Computed values

crystal	symmetry	case	functional	mean ⁷¹Ga nuclear magnetic shielding [ppm]	spread of ⁷¹Ga shielding across sites [ppm]
Ga2SiO5	#58	element: Ga	r2SCAN-L	1692	48